Relaxed structures from a DFT study of one impact of a neutral 25 eV Br atom on bare Si(100), with buckled dimers (p(2×2)); incident along the normal, aimed at a point 0.1 Å from the highest Si atom, on a line that passes 0.10 Å from Si at the top and 1.82 Å from Si 1.4 Å below the top

They can include metastable forms, forms that only their symmetry keeps from distorting, and reference structures, such as a clean host or a free molecule. Many lattices were held, and may come from another functional. Learned potentials proposed many of the starting structures, and made any amorphous part.

A slab after an impact (1 Br, 32 H and 144 Si atoms, net moment 1 μB), relaxed in r2SCAN with the first 64 atoms held:
177
Lattice="10.8715 10.8715 0 -10.8715 10.8715 0 0 0 25.9" pbc="T T F"
H -1.903 3.509 2
H 3.515 3.532 2.007
H -0.791 4.62 2
H 4.622 4.638 2.007
H -4.622 6.233 2.007
H 0.791 6.251 2
H -3.515 7.339 2.007
H 1.903 7.362 2
H -7.338 8.945 2
H 3.533 8.945 2
H -1.92 8.968 2.007
H 8.951 8.968 2.007
H -6.227 10.056 2
H -0.814 10.074 2.007
H 4.644 10.056 2
H 10.057 10.074 2.007
H -10.057 11.669 2.007
H -4.644 11.687 2
H 0.814 11.669 2.007
H 6.227 11.687 2
H -8.951 12.775 2.007
H -3.533 12.798 2
H 1.92 12.775 2.007
H 7.338 12.798 2
H -1.903 14.381 2
H 3.515 14.404 2.007
H -0.791 15.492 2
H 4.621 15.51 2.007
H -4.622 17.105 2.007
H 0.791 17.123 2
H -3.515 18.211 2.007
H 1.903 18.234 2
Si 0 0 2.928
Si -2.718 2.718 2.928
Si 2.718 2.718 2.928
Si -5.436 5.436 2.928
Si 0 5.436 2.928
Si 5.436 5.436 2.928
Si -8.154 8.154 2.928
Si -2.718 8.154 2.928
Si 2.718 8.154 2.928
Si 8.154 8.154 2.928
Si -5.436 10.872 2.928
Si 0 10.872 2.928
Si 5.436 10.872 2.928
Si -2.718 13.589 2.928
Si 2.718 13.589 2.928
Si 0 16.307 2.928
Si -1.359 1.359 4.287
Si -4.077 4.077 4.287
Si 1.359 4.077 4.287
Si -6.795 6.795 4.287
Si -1.359 6.795 4.287
Si 4.077 6.795 4.287
Si -9.513 9.513 4.287
Si -4.077 9.513 4.287
Si 1.359 9.513 4.287
Si 6.795 9.513 4.287
Si -6.795 12.231 4.287
Si -1.359 12.231 4.287
Si 4.077 12.231 4.287
Si -4.077 14.948 4.287
Si 1.359 14.948 4.287
Si -1.359 17.666 4.287
Si -2.719 5.437 5.633
Si 0.004 8.151 5.632
Si -8.157 10.874 5.632
Si 2.703 10.892 5.62
Si -5.434 13.589 5.632
Si 5.42 13.6 5.621
Si -2.698 16.292 5.62
Si 0.018 19.002 5.62
Si -0.005 2.719 5.664
Si 2.721 5.437 5.664
Si 5.421 8.14 5.664
Si -5.438 8.157 5.661
Si -2.719 10.87 5.66
Si 8.17 10.882 5.665
Si -0.002 13.592 5.659
Si 2.719 16.306 5.659
Si -1.374 4.102 7.01
Si -4.055 6.783 7
Si 1.339 6.809 7.009
Si -6.813 9.535 7.001
Si -1.349 9.486 6.996
Si 4.004 9.539 7.023
Si -9.493 12.22 7.005
Si -4.094 12.248 7.002
Si 1.367 12.214 7.008
Si 6.771 12.299 7.024
Si -6.778 14.927 7.004
Si 4.095 14.935 7.009
Si -1.377 14.959 7.014
Si -4.047 17.597 7.021
Si 1.352 17.682 7.013
Si -1.289 20.352 7.021
Si 6.78 9.522 7.21
Si 0.022 10.829 8.347
Si -2.717 2.75 8.394
Si -5.395 5.407 8.353
Si -0.041 5.48 8.377
Si -2.697 8.131 8.367
Si -8.168 8.179 8.359
Si 2.688 8.154 8.396
Si -10.813 10.846 8.391
Si -5.476 10.914 8.359
Si 5.321 10.985 8.438
Si -8.136 13.576 8.37
Si -2.744 13.608 8.362
Si 2.725 13.581 8.353
Si -5.415 16.252 8.394
Si -0.021 16.329 8.36
Si -2.606 18.912 8.422
Si 1.352 4.101 9.631
Si -6.78 6.788 9.616
Si -4.09 9.525 9.618
Si -1.353 12.216 9.616
Si 1.351 14.954 9.639
Si -1.341 1.348 9.654
Si 4.099 6.792 9.659
Si 6.8 9.506 9.696
Si -4.058 4.085 9.814
Si -1.374 6.813 9.834
Si -9.481 9.496 9.831
Si 1.343 9.495 9.806
Si -6.805 12.247 9.815
Si -4.061 14.924 9.834
Si 3.982 12.317 9.907
Si -1.291 17.599 9.911
Si -5.432 8.151 10.936
Si -2.717 10.869 10.936
Si -0.012 13.584 10.937
Si 2.723 16.316 10.935
Si 0.015 2.73 10.963
Si 2.717 5.437 10.974
Si 5.471 8.122 10.974
Si 8.194 10.842 10.96
Si -2.719 5.437 11.235
Si 0.003 8.155 11.239
Si -8.138 10.877 11.222
Si 2.632 10.886 11.224
Si -5.44 13.582 11.226
Si 5.414 13.66 11.23
Si -2.738 16.289 11.255
Si 0.026 19.044 11.252
Si 4.013 9.334 12.326
Si 6.946 12.252 12.345
Si 1.238 1.374 12.461
Si -1.214 4.065 12.468
Si 4.079 4.214 12.475
Si 1.374 6.655 12.481
Si -4.23 6.8 12.462
Si 6.773 6.921 12.512
Si -6.64 9.505 12.455
Si 9.396 9.546 12.504
Si -1.366 9.666 12.461
Si -4.071 12.078 12.455
Si 1.167 12.249 12.493
Si -1.217 14.928 12.464
Si 4.054 15.134 12.492
Si 1.382 17.521 12.463
Si -3.41 8.845 13.147
Si 2.036 3.416 13.181
Si -7.445 7.464 13.168
Si -2.03 12.883 13.169
Si 2.008 14.295 13.164
Si -1.946 2.029 13.261
Si 3.405 7.389 13.292
Si 5.081 5.886 13.837
Br 5.805 10.645 13.763
Si 10.431 11.247 13.814
Si 0.463 4.969 13.878
Si -5.884 5.911 13.923
Si -4.968 10.405 13.877
Si -0.481 11.319 13.925
Si 0.446 15.861 13.878
Si 8.118 8.208 13.984
